First-principles data

transition-state theory on r²SCAN+rVV10 gives (1,3-cyclohexadiene)(p-cymene)ruthenium adsorbed on model SiOCH: methylated a-SiO2, 2.8 Si-CH3 nm⁻², 1.4 OH nm⁻² (surface cell area 1.45 nm²) (remark: not checked against measurements; one patch of a glass that a learned potential made; the slab may have a lower form) a Arrhenius activation energy of molecular desorption (250 °C) of 0.81 eV, a log10 of the prefactor of molecular desorption in s⁻¹ (250 °C) of 19.1, a log10 of the rate constant of molecular desorption in s⁻¹ (150 °C) of 9.4, a log10 of the rate constant of molecular desorption in s⁻¹ (250 °C) of 11.3 and a log10 of the rate constant of molecular desorption in s⁻¹ (350 °C) of 12.5.